Computed values

Compound; Space group; Theory; Remark; Energy relative to the composition-weighted average of CoTa3S6 and CoNb3S6 in their P6322 forms [meV per atom]
Co2Ta3Nb3S12; P321; LAK; doubtful: it includes the strain energy of another functional's geometry; -0.845